- triclinic H₄SeTe₃Tl₄ (space group P1, No. 1): r²SCAN+rVV10 (remark: doubtful: it includes the strain energy of another functional's geometry) enthalpy of mixing ΔH_mix from the P-1 end members TlHSe and TlHTe 3.445 meV/atom